TaSi2 in P6_222, freestanding NW (wire axis ∥ [2-1-10], D = 1.07 nm), 30 atoms/cell, cell formula Ta10Si20; PBEsol on rescaled r²SCAN geometries (remark: not checked against measurements; partly reconstructed from the ideal cut); energy per atom relative to the bulk crystal at 0 K: 0.873 eV/atom; surface excess energy based on nominal area at 0 K: 2.62 J/m²
Pt2Al3 in P-3m1, freestanding NW (wire axis ∥ [10-10], D = 0.65 nm), 15 atoms/cell, cell formula Al9Pt6; RPBE on rescaled r²SCAN geometries (remark: not checked against measurements; partly reconstructed from the ideal cut); energy per atom relative to the bulk crystal at 0 K: 0.862 eV/atom; surface excess energy based on nominal area at 0 K: 1.36 J/m²
TiSi2 in Fddd, free-standing 0.43 nm diameter [001] nanowire, with a the shortest axis and c the longest, 9 atoms per repeat, as Ti3Si6; r2SCAN (remark: not checked against measurements; partly reconstructed from the ideal cut; magnetic here, unlike the bulk, perhaps spuriously); energy per atom relative to the bulk crystal at 0 K: 1.487 eV/atom; surface excess energy based on nominal area at 0 K: 1.85 J/m²
Re in P6_3/mmc, isolated 1.19 nm thick (10-10) slab, 10 atomic layers thick, outermost Re layer on each side 0.80 Å from the subsurface layer before relaxation; PBEsol on rescaled r²SCAN geometries (remark: not checked against measurements); energy per atom relative to the bulk crystal at 0 K: 0.496 eV/atom; surface excess energy based on nominal area at 0 K: 3.25 J/m²
HfN in Fm-3m, freestanding NW (wire axis ∥ [111], D = 0.43 nm), 10 atoms/cell, cell formula Hf5N5; r2SCAN (remark: not checked against measurements; magnetic here, unlike the bulk, perhaps spuriously; not relaxed again in its lowest spin state); energy per atom relative to the bulk crystal at 0 K: 1.961 eV/atom; surface excess energy based on nominal area at 0 K: 2.97 J/m²
W2N in I4_1/amd, isolated 1.13 nm thick (101) slab, 18 layers of atoms, both sides ending in W and cut 0.94 Å out from the next N/W plane; r2SCAN (remark: not checked against measurements; magnetic here, unlike the bulk, perhaps spuriously); energy per atom relative to the bulk crystal at 0 K: 0.424 eV/atom; surface excess energy based on nominal area at 0 K: 3.18 J/m²
PtAl2 in Fm-3m, freestanding NW (wire axis ∥ [110], D = 1.14 nm), 25 atoms/cell, cell formula Al16Pt9; r2SCAN (remark: not checked against measurements); energy per atom relative to the bulk crystal at 0 K (excess atoms referenced to Pt metal): 0.489 eV/atom; excess energy per unit nominal surface area at 0 K with metallic platinum as the reference for surplus atoms: 1.31 J/m²
Ru2Al3 in I4/mmm, isolated 0.87 nm thick (110) slab, thickness of 4 atomic planes; r2SCAN (remark: not checked against measurements); energy per atom relative to the bulk crystal at 0 K: 0.429 eV/atom; surface excess energy based on nominal area at 0 K: 2.21 J/m²